DFT results

compound  space group  system  method  summed spin population Σρ(Hf) [electrons]  summed spin population Σρ(La) [electrons]  summed spin population Σρ(O) [electrons]  summed spin population Σρ(Zr) [electrons]
ordered Hf0.5Zr0.5O2  Pc, no. 7  O-site vacancy adjacent to Zr-site La, spin-1/2 center of approximate C1 symmetry in the 0 charge state, on the O site bonded to 1 Hf and 2 Zr (mean bond length 2.11 Å), polar o-phase, Hf and Zr ordered on alternate (001) planes  PBEsol on HSE06 geometries  0.28  0.19  0.33  0.21